First-principles data

Pt on Si's site near the interface of SiO2 on Si0.75Ge0.25(001) strained to Si, z = 3.4 Å into Si₀.₇₅Ge₀.₂₅, with z = 0 at interface 1; HISS (remark: one site in one model; one charge is only metastable); thermodynamic charge-state transition energy (+1/0) from the valence band top of Si₀.₇₅Ge₀.₂₅: -0.11 eV; thermodynamic charge-state transition energy (-1/-2) from the valence band top of Si₀.₇₅Ge₀.₂₅: 1.27 eV